Within GGA-PBEsol, a 2D form of Br₂Ni is found to have an average nearest-neighbor distance ⟨d_NN⟩ of 2.501 angstrom, a thickness between the outermost atoms of 2.767 angstrom, an a-axis lattice constant of 3.609 angstrom and an average of the 3 shortest interatomic distances from the Br site of 2.501 angstrom.
Within MS2, tetragonal Ru₂TiW [P4/mmm] is found to have a volume per atom of 14.3 A^3/atom.
Within GGA-PBEsol, SiGe [P-6m2] is found to have a Θ_D (elastic) of 449.3 K.
hexagonal MoNbSe₄ [P6̄m2] was studied in r2SCAN+rVV10, where its volume per atom equals 21.6 A^3/atom.
Within PW91, cubic GeNa [Fd3̄m] (remark: doubtful) is found to have an average DOS within approximately ±0.2 eV of the Fermi level of 0.354 states/eV per atom.
K3IBr2 [P-3m1] was studied in MACE-MPA-0 (machine-learned potential), where its volume per atom equals 40.6 A^3/atom.
Within GGA-PBEsol, tetragonal BaO₆SrZr₂ [I4̄2m] is found to have a lowest Γ-point phonon frequency excluding acoustic modes (imaginary reported as negative) of -56.51 cm-1, an average high-frequency dielectric constant of 4.818, a directionally averaged long-wavelength refractive index of 2.195 and an extraordinary minus ordinary refractive index of 0.028.
Within HSE06@PBE, KNaH2S2 [Pm] (-1.5% biaxial strain in the (001) plane, other dimensions held) is found to have a calculated E_g of 3.94 eV.